Calculated properties

MnPb2TeO6 in C2/m, #12 by r²SCAN+U → mass per unit volume 8.63 g cm⁻³, formation energy with respect to competing phases 9 meV atom⁻¹ [lab value: MnPb2TeO6 (cubic, Fm-3m): density 8.643 g/cm³ (single crystal, X-ray density)]
SnNiAc in Pnma, #62 by DFT (r2SCAN) → mass per unit volume 9.21 g cm⁻³, formation energy with respect to competing phases 65 meV atom⁻¹, energy of cohesion 4.34 eV per atom, D(E_F) 0.76 per eV per atom
GaNaTe2 in I4/mcm, #140 by r²SCAN+rVV10 → mass per unit volume 5.10 g cm⁻³, formation energy with respect to competing phases -3 meV atom⁻¹, energy of cohesion 3.00 eV per atom
Sn3Ti2 in Cmce, #64 by DFT (r2SCAN) → mass per unit volume 7.17 g cm⁻³, formation energy with respect to competing phases -12 meV atom⁻¹, energy of cohesion 4.13 eV per atom, D(E_F) 0.39 per eV per atom